| crystal | symmetry | method | magnetic moment per atom [μB/atom] |
|---|---|---|---|
| SnVS3Se | P3m1 | rVV10 | 0.18 |